First-principles data

According to TASK, Nb_Hf defect near the interface between amorphous HfO2 and the amorphous SiO2 beneath it (a-HfO2 side, 0.2 Å from interface 2, site with 7 O nearest neighbors) (remark: one site in one model; a metastable level in HSE06; includes a wider rearrangement of the stack; not converged with the cell's size; the same calculation in HSE06 missed its lab check) has a transition level above valence band of amorphous HfO2 (-2/-3) of 3.07 eV.

At the HISS level, oxygen vacancy (V_O) close to the interface between amorphous HfO2 and amorphous Al2O3 (z = 0.9 Å into amorphous Al2O3, with z = 0 at interface 1) (remark: one site in one model; a metastable level in HSE06; the same calculation in HSE06 missed its lab check) shows a transition level above valence band of amorphous HfO2 (+1/0) of 4.04 eV.